[DD-PBE0 on HSE06 geometries] 4H-silicon carbide, B–C complex (B_Si–Cᵢ), 4H polytype, charge 0, spin 1/2, on the hexagonal site of Si, about Cs symmetry: total boron spin population = 0.00 electrons, total carbon spin population = 0.78 electrons, total silicon spin population = 0.23 electrons
[r2SCAN on HSE06 geometries] beta-silicon nitride, B–C complex (BSi–CN), charge +1, spin 1/2, on the N site with 3 Si at a mean 1.73 Å, about C1 symmetry: total boron spin population = 0.01 electrons, total carbon spin population = 0.74 electrons, total nitrogen spin population = 0.19 electrons, total silicon spin population = 0.06 electrons
[DD-PBE0 on HSE06 geometries] h-boron nitride, O on the N site (ON), at the measured lattice, charge 0, spin 1/2, about Cs symmetry: total boron spin population = 0.81 electrons, total nitrogen spin population = 0.13 electrons, total oxygen spin population = 0.06 electrons
[r2SCAN on HSE06 geometries] diamond cubic silicon (#227), B–Ga complex (BSi–GaSi), charge -1, spin 1/2, about C3v symmetry (remark: probably depends on the cell's size): total boron spin population = 0.19 electrons, total gallium spin population = 0.09 electrons, total silicon spin population = 0.72 electrons